formula; symmetry; theory; remark; result
(001)-oriented ZrNbCu surface; P4/nmm; r2SCAN; -; "ΔE_H* (r2SCAN) -0.73 eV; energy of adsorption of OH (r²SCAN meta-GGA) -1.381 eV; r2SCAN adsorption energy of H relative to that of OH 0.65 eV"
Ba4Nb14O23; Cmmm; r2SCAN; −1.04 eV on another face; ΔE_H* (r2SCAN) -0.76 eV